Pt2 S2 Se1 Sn1 Te3, isolated sheet, +1.2% uniaxial strain along the shortest lattice vector | PBE0@PBE | calculated electronic band gap: 2.4 eV
In1 Nb2 S4 Sc1 Se4, isolated sheet, +4% equibiaxial in-plane strain | PET-MAD-S 1.6 (machine-learned potential) | strain energy: 22.30 meV/atom | average in-plane stress (tensile positive): 2.124 N/m
Pd2Ni2GeSi3 (Pm) | PBE | electronic DOS in a window of about ±0.2 eV centered on the Fermi energy: 0.283 states/eV per atom
lead hafnium tin oxide (Pb2HfSnO6) (I4mm, tetragonal), constrained to the Pb2TiSnO6 lattice | mBJ | calculated direct band gap: 3.778 eV